{"formula": "BaCuGa(110)", "sg": "P213, cubic", "xc": "DFT-r2SCAN", "surface energy σ [J m⁻²]": 0.75}